When the second intermediate (IM2) in Si-N bond cleavage by HF(aq) in silicon nitride modeled as the cluster SiF3-N(SiH3)2 (1 further explicit water, etchant at 1 mol/L, associative path; at this point: adduct) is calculated with B3LYP-D4/C-PCM, the d(Si–N) for the bond to the leaving group is 1.952 Å. We ran ωB97X-D3(BJ) on the transition state of the gas-phase ligand exchange Ti(N(CH3)2)4 + SiH(CH3)3 → TiH(N(CH3)2)3 + Si(CH3)3(N(CH3)2) (on the singlet potential energy surface) and found that its forming Si–N bond length is 2.14 Å and its Mayer bond order (MBO) of the Si–N bond being formed is 0.41. When the fifth transition state in the aqueous cleavage of the Si-N bond of Si(NH2)3-NHSiH3 (a cluster model of silicon nitride) by HF with H3PO4 (3 further explicit waters, etchant at 1 mol/L, its parts already together, associative path; at this point: Si-N breaks) is calculated with B3LYP-D4/C-PCM, the d(Si–N) for the bond to the leaving group is 3.277 Å and the imaginary frequency magnitude is 72 cm⁻¹. When TS3 for Si–N cleavage in SiF3-NHSiF3 (Si3N4 cluster model) by H3PO4 in water (3 further explicit waters, etchant at 1 mol/L, associative path; at this point: H transfer) is calculated with B3LYP-D4/C-PCM, the d(Si–N) for the bond to the leaving group is 1.871 Å and the imaginary frequency magnitude is 799 cm⁻¹.